First-principles data

At the HSE06 level, substitutional Tl (Tl_{Si}) in diamond cubic silicon (charge 0, spin 1/2, about C3v symmetry, nucleus: Si with 4 Si at 2.35 to 2.36 Å, 5.82 Å from the atom with the most spin, mean of 3 alike) (remark: probably depends on the cell's size) shows a net spin on the atom (in its Voronoi cell) of 0.012 electrons, a net p spin on the atom (in its PAW sphere) of 0.005 electrons and a net d spin on the atom (in its PAW sphere) of 0.001 electrons.
According to HSE06, the complex formed by interstitial F and interstitial F (F_{i}–F_{i}) in 4H-silicon carbide (4H polytype, charge -1, spin 1/2, about Cs symmetry, nucleus: Si with 4 C at 1.89 Å, 3.04 Å from the atom with the most spin) (remark: this charge is never the stable one) has a net spin on the atom (in its Voronoi cell) of 0.002 electrons and a net s spin on the atom (in its PAW sphere) of 0.001 electrons.